Calculated properties

Calculations on the (113) surface of CON6 (Pnma) with r2SCAN+rVV10 yield a surface energy per unit area of 0.14 J/m^2.
Calculations on a (50-2)-oriented surface of monoclinic cyanuric chloride (C2/c, monoclinic) with r2SCAN+D4 yield a surface energy per unit area of 0.14 J/m^2.
With r2SCAN, we obtain for a (331)-oriented surface of cubic Gd4CoCd (F-43m, cubic) a surface energy per unit area of 1.06 J/m^2.
With r2SCAN, we obtain for orthorhombic GdCo2B6 (Immm, orthorhombic) a maximum local moment m_max of 6.94 μ_B, a magnetization of 0.00 T, an absolute DOS spin polarization at EF of 0.00 % and a FM stabilisation energy against the most favourable competing order of -4 meV per magnetic atom.
Calculations on tetragonal KCo2Se2 (I4/mmm, tetragonal) with PBEsol yield a crystal density of 5.55 g/cm3 and an electronic DOS g(EF) of 0.74 per eV per atom.
Calculations on tetragonal Fe3Pd4Cu (P4/mmm, tetragonal) with r2SCAN (remark: the magnetic order is undecided) yield a maximum local moment m_max of 3.31 μ_B, a magnetization of 1.15 T, an absolute DOS spin polarization at EF of 57 % and a FM stabilisation energy against the most favourable competing order of 4 meV per magnetic atom.
With derived from the RPA on the volume (on r2SCAN's orbitals), we obtain for YTh2B6C3 (P6/mmm) a thorium mass per unit volume (RPA) of 5.46 g/cm3.
With r2SCAN+rVV10, we obtain for trigonal SrMg2N2 (P-3m1, trigonal) a bulk elastic modulus of 104 GPa.
With r2SCAN, we obtain for hexagonal Ni5Si3 (P6_3/mcm, hexagonal) a cell volume per atom of 11.1 Å^3/atom.
Calculations on cubic titanium monoxide (Fm-3m, cubic) with r2SCAN yield a maximum local moment m_max of 0.83 μ_B, a magnetization of 0.00 T, an absolute DOS spin polarization at EF of 0.00 % and a FM stabilisation energy against the most favourable competing order of -39.4 meV per magnetic atom.
With r2SCAN+U, we obtain for CuSiO3 (Pmma) a crystal density of 4.01 g/cm3 and an energy relative to competing phases of 35 meV/atom.
Calculations on a (102)-oriented surface of orthorhombic thorium monosilicide (Pnma, orthorhombic) with r2SCAN yield an E_vac − EF of 3.48 eV.